## CuAlBr4 (P-42c)
r²SCAN+rVV10 results
remark: without LO-TO splitting
maximum zone-center phonon frequency (no LO-TO splitting): 408 cm⁻¹

## CaPdBN (P4/nmm), negative charge carriers (e⁻)
HSE06+SOC results
maximum S²σ/τ at 300 K: 20 ×10¹⁰ W/(m K² s)
maximum S²σ/τ at 600 K: 64 ×10¹⁰ W/(m K² s)
maximum S²σ/τ at 900 K: 110 ×10¹⁰ W/(m K² s)

## SrGe2P2 (P42mc), temp. 600 K
r²SCAN results
cubic anharmonic force as a percentage of the harmonic force at classical thermal displacements: 26
four-phonon scattering as a percentage of all scattering of heat-carrying phonons: 24
tunnelling contribution as a percentage of thermal conductivity: 33

## Mg6ZrS8 (Fm-3m), negative charge carriers (e⁻)
r²SCAN+SOC results
S (600 K, doping 1e+18 cm⁻³): -734 μV/K
S (600 K, doping 1e+19 cm⁻³): -536 μV/K
S (600 K, doping 1e+20 cm⁻³): -338 μV/K
S (600 K, doping 1e+21 cm⁻³): -145 μV/K

## MgGaAlSe4 (I-4), negative charge carriers (e⁻)
HSE06+SOC results
S (600 K, doping 1e+18 cm⁻³): -401 μV/K
S (600 K, doping 1e+19 cm⁻³): -212 μV/K
S (600 K, doping 1e+20 cm⁻³): -87 μV/K

## lithium niobite (R3m)
r²SCAN results
ε(0): 14.8

## lanthanum orthotantalate (C2/c)
r²SCAN results
NN Ta–O separation: 1.86 Å
NN La–O separation: 2.43 Å

## distrontium divanadate (P-1)
r²SCAN results
energy above the hull (EAH): 14 meV per atom
cohesive energy Ec: 6.00 eV per atom
density ρ: 4.10 g/cm3

## ordered Ga0.75Al0.25P (P-43m)
r²SCAN results
dω_max/dP: 6.7 cm-1/GPa
mode Grüneisen parameter γ of the highest optical phonon: 1.36
minimum of −∂ln ωi/∂ln V over modes with ωi ≥ 50 cm-1: -0.9
bulk modulus: 88 GPa

## CuNiV4O12 (C2)
r²SCAN+U results
phonon cutoff frequency: 1028 cm⁻¹
frequency of the uppermost LO branch as q → 0: 1026 cm⁻¹
average phonon wavenumber: 398 cm⁻¹
Debye temperature from the mean phonon frequency: 763 K
largest phonon DOS gap: 66 cm⁻¹
ZPE: 74.0 meV per atom

## RbLaO2 (R-3m), at 300 K
r²SCAN results
cubic anharmonic force as a percentage of the harmonic force at classical thermal displacements: 19
four-phonon scattering as a percentage of all scattering of heat-carrying phonons: 14
tunnelling contribution as a percentage of thermal conductivity: 4

## BaBiSbO6 (P-31c)
r²SCAN results
F_vib including zero-point energy at 50 K: 62 meV per atom
F_vib including zero-point energy at 100 K: 59 meV per atom
F_vib including zero-point energy at 200 K: 47 meV per atom
F_vib including zero-point energy at 298 K: 28 meV per atom
F_vib including zero-point energy at 600 K: -69 meV per atom
F_vib including zero-point energy at 1000 K: -253 meV per atom

## Ca8Bi3Sb3 (C2), temp. 600 K
r²SCAN+rVV10 results
remark: metallic, and in good metals electrons carry most of the heat; the lattice part leaves out scattering by electrons, so may be too high
a-axis phonon thermal conductivity κph: 0.58 W/(m·K)
lattice contribution to the b-axis thermal conductivity: 0.56 W/(m·K)
κph ∥ c: 0.56 W/(m·K)

## A-site-ordered perovskite ErCu3Fe4O12
r²SCAN+U results
NN Cu–O separation: 1.86 Å
NN Fe–O separation: 1.99 Å
NN Er–O separation: 2.56 Å

## monoclinic tantalum trisulphide, temp. 600 K
r²SCAN+rVV10 results
median speed of heat-carrying phonons along the highest-κ direction: 2.0 km/s
κ-weighted median phonon lifetime for transport along the most conductive direction: 5.9 ps

## kieserite-type MnSeO4·H2O
r²SCAN+U results
F_vib including zero-point energy at 50 K: 125 meV per atom
F_vib including zero-point energy at 100 K: 123 meV per atom
F_vib including zero-point energy at 200 K: 114 meV per atom
F_vib including zero-point energy at 298 K: 99 meV per atom
F_vib including zero-point energy at 600 K: 22 meV per atom
F_vib including zero-point energy at 1000 K: -129 meV per atom

## MnRh2S4 (Fd-3m)
r²SCAN results
energy above the hull (EAH): 0.0 meV per atom
cohesive energy Ec: 4.48 eV per atom
density ρ: 5.15 g/cm3

## CuAsO4 (C2/m)
r²SCAN+rVV10 results
gravimetric heat capacity at constant volume (298 K): 0.507 J/(g K)

## SnSbSe3 (P21/m)
r²SCAN+rVV10 results
average frequency weighted by the Sn partial VDOS: 99 cm⁻¹
average frequency weighted by the Sb partial VDOS: 96 cm⁻¹
average frequency weighted by the Se partial VDOS: 112 cm⁻¹

## barium zinc orthosilicate (P63)
r²SCAN results
wavenumber ν̃ of the most intense IR line: 896 cm⁻¹
maximum IR mode intensity: 912 km/mol
sum of infrared (IR) band intensities: 4193 km/mol
frequency of the highest polar LO mode: 989 cm⁻¹

## CaZrGe2O7 (C2)
r²SCAN results
formation energy from the elements: -2.68 eV per atom

## Ba3(VO)2(PO4)4 (P-1), temp. 300 K
r²SCAN results
ω at 50% κph accumulation (100 nm grains): 74 cm⁻¹
ω at 90% κph accumulation (100 nm grains): 427 cm⁻¹

## SrZnTeO5 (C2/c), negative charge carriers (e⁻)
r²SCAN+SOC results
S (600 K, doping 1e+18 cm⁻³): -455 μV/K
S (600 K, doping 1e+19 cm⁻³): -261 μV/K
S (600 K, doping 1e+20 cm⁻³): -99 μV/K

## ilmenite-type calcium tin oxide, negative charge carriers (e⁻)
HSE06+SOC results
S (300 K, doping 1e+18 cm⁻³): -371 μV/K
S (300 K, doping 1e+19 cm⁻³): -183 μV/K
S (300 K, doping 1e+20 cm⁻³): -54 μV/K